Simulation summary

formula & space group & functional & remark & density ρ [g/cc] \\
\hline
BaMn2PN & Cmcm & DFT-r2SCAN & elastically unstable & 5.18 \\